formula	symmetry	system	functional	result
Hg4 Ni1	Im-3m, No. 229	neutral Hg on the Ni site, 25-atom cell	r²SCAN+SOC	density of states within about 0.4 eV of the Fermi energy 0.288 states/eV per atom
C1 Ge3 Si2(11-20)	P3m1, No. 156	3.7 Å film	DFT (PBEsol)	electron affinity 4.32 eV
I1 Na1 Ni1 O6	P312, No. 149	neutral Ni self-interstitial, 27-atom cell	DFT (PBEsol)	total spin moment per cell 4 μB; maximum site-projected spin moment 0.882 μB
enargite Cu3AsS4	-	Al atom occupying an As lattice site, 1 in 4	DFT (PBEsol)	density of states within about 0.4 eV of the Fermi energy 0.362 states/eV per atom